We ran r2SCAN on lithium hafnate (space group No. 15) (partner: Li(110)) and found that its W_adh with Li(110) (DFT, r²SCAN) is 0.93 J m-2, its r2SCAN wetting ratio with Li(110) is 0.92 and its r2SCAN interface energy with Li(110) is 0.62 J m-2.